Calculated properties

PBEsol predicts that the (010) surface of Hf3Pt2PdZnIn2 (space group Amm2) (19.3 Å film) has a density of states within about 0.2 eV of the Fermi energy of 0.565 states/eV per atom.